Computed values

## Ga2SSe3Zn (#1), at 300 kelvin
r²SCAN results
lattice thermal conductivity κL of an individual 100 nm crystallite along the a axis: 3.9 W/m·K
lattice thermal conductivity along the b axis within a single 100 nm grain: 4.0 W/m·K
single-grain lattice thermal conductivity κl (c axis, 100 nm grain): 5.0 W/m·K

## BaCa(SeO4)2 (R-3), at 300 K
r²SCAN results
lattice thermal conductivity κL of an individual 100 nm crystallite along the a axis: 1.5 W/m·K
lattice thermal conductivity along the b axis within a single 100 nm grain: 1.5 W/m·K
single-grain lattice thermal conductivity κl (c axis, 100 nm grain): 1.4 W/m·K

## Cu2WS4 (P-42m), at 600 K
r2SCAN+rVV10 results
lattice thermal conductivity κL of an individual 100 nm crystallite along the a axis: 3.5 W/m·K
lattice thermal conductivity along the b axis within a single 100 nm grain: 3.5 W/m·K
single-grain lattice thermal conductivity κl (c axis, 100 nm grain): 0.59 W/m·K

## Cu3S2TaTe2 (#35), at 300 kelvin
r²SCAN results
lattice thermal conductivity κL of an individual 100 nm crystallite along the a axis: 2.9 W/m·K
lattice thermal conductivity along the b axis within a single 100 nm grain: 2.8 W/m·K
single-grain lattice thermal conductivity κl (c axis, 100 nm grain): 2.3 W/m·K

## NbO2 (I41/a), at 600 K
r²SCAN results
lattice thermal conductivity κL of an individual 100 nm crystallite along the a axis: 3.3 W/m·K
lattice thermal conductivity along the b axis within a single 100 nm grain: 3.3 W/m·K
single-grain lattice thermal conductivity κl (c axis, 100 nm grain): 4.3 W/m·K

## As2Ba2CuO8 (#12), at 300 kelvin
r²SCAN results
lattice thermal conductivity κL of an individual 100 nm crystallite along the a axis: 1.6 W/m·K
lattice thermal conductivity along the b axis within a single 100 nm grain: 2.3 W/m·K
single-grain lattice thermal conductivity κl (c axis, 100 nm grain): 1.7 W/m·K

## Al2O6W (#136), at 600 kelvin
r²SCAN results
lattice thermal conductivity κL of an individual 100 nm crystallite along the a axis: 5.0 W/m·K
lattice thermal conductivity along the b axis within a single 100 nm grain: 5.0 W/m·K
single-grain lattice thermal conductivity κl (c axis, 100 nm grain): 4.4 W/m·K

## magnesium sulfide (#160), at 600 kelvin
r²SCAN results
lattice thermal conductivity κL of an individual 100 nm crystallite along the a axis: 10 W/m·K
lattice thermal conductivity along the b axis within a single 100 nm grain: 10 W/m·K
single-grain lattice thermal conductivity κl (c axis, 100 nm grain): 9.1 W/m·K

## Ba2GeS10Sb4 (#135), at 300 kelvin
r2SCAN+rVV10 results
lattice thermal conductivity κL of an individual 100 nm crystallite along the a axis: 0.48 W/m·K
lattice thermal conductivity along the b axis within a single 100 nm grain: 0.48 W/m·K
single-grain lattice thermal conductivity κl (c axis, 100 nm grain): 0.62 W/m·K

## 9R-BaMnO3 (R-3m), at 600 K
r2SCAN+U results
lattice thermal conductivity κL of an individual 100 nm crystallite along the a axis: 2.4 W/m·K
lattice thermal conductivity along the b axis within a single 100 nm grain: 2.4 W/m·K
single-grain lattice thermal conductivity κl (c axis, 100 nm grain): 3.2 W/m·K

## Ga2InMoO6 (#15), at 300 kelvin
r2SCAN+U results
lattice thermal conductivity κL of an individual 100 nm crystallite along the a axis: 6.9 W/m·K
lattice thermal conductivity along the b axis within a single 100 nm grain: 8.6 W/m·K
single-grain lattice thermal conductivity κl (c axis, 100 nm grain): 11 W/m·K

## Sr3Al2P4 (Pnnm), at 600 K
r2SCAN+rVV10 results
lattice thermal conductivity κL of an individual 100 nm crystallite along the a axis: 1.2 W/m·K
lattice thermal conductivity along the b axis within a single 100 nm grain: 1.2 W/m·K
single-grain lattice thermal conductivity κl (c axis, 100 nm grain): 2.6 W/m·K

## ordered Mg0.8Cd0.2S (#156), at 300 kelvin
r²SCAN results
lattice thermal conductivity κL of an individual 100 nm crystallite along the a axis: 12 W/m·K
lattice thermal conductivity along the b axis within a single 100 nm grain: 12 W/m·K
single-grain lattice thermal conductivity κl (c axis, 100 nm grain): 1.1 W/m·K

## iron germanium sulfide (#62), at 600 kelvin
r²SCAN results
lattice thermal conductivity κL of an individual 100 nm crystallite along the a axis: 0.84 W/m·K
lattice thermal conductivity along the b axis within a single 100 nm grain: 1.1 W/m·K
single-grain lattice thermal conductivity κl (c axis, 100 nm grain): 1.4 W/m·K

## Ca3MoN4 (#31), at 600 kelvin
r²SCAN results
lattice thermal conductivity κL of an individual 100 nm crystallite along the a axis: 3.8 W/m·K
lattice thermal conductivity along the b axis within a single 100 nm grain: 2.6 W/m·K
single-grain lattice thermal conductivity κl (c axis, 100 nm grain): 5.0 W/m·K

## BaMnS3Sr (#62), at 600 kelvin
r2SCAN+rVV10 results
lattice thermal conductivity κL of an individual 100 nm crystallite along the a axis: 1.0 W/m·K
lattice thermal conductivity along the b axis within a single 100 nm grain: 1.3 W/m·K
single-grain lattice thermal conductivity κl (c axis, 100 nm grain): 0.84 W/m·K